GGA-PBEsol predicts that ordered Hg<sub>0.25</sub>Cd<sub>0.75</sub>O in Pmmm (-1.5% axial strain in the [010] direction) has an energy relative to the unstrained cell of 0.984 meV/atom and a uniaxial stress, positive in tension of -1.632 GPa.
r²SCAN predicts that alpha-AgGaO<sub>2</sub> (-1% (0001) biaxial strain) has an energy relative to the unstrained cell of 2.689 meV/atom and a mean in-plane stress, positive in tension of -3.392 GPa.
GGA-PBEsol predicts that Ba<sub>3</sub>As<sub>2</sub>P<sub>4</sub>N<sub>8</sub>O<sub>6</sub> in P-1 (-2.4% axial strain in the [001] direction) has an energy relative to the unstrained cell of 3.678 meV/atom and a uniaxial stress, positive in tension of -3.608 GPa.
GGA-PBEsol gives cubic CeO<sub>2</sub> (+1% (001) biaxial strain) an energy relative to the unstrained cell of 2.868 meV/atom and a mean in-plane stress, positive in tension of 3.890 GPa.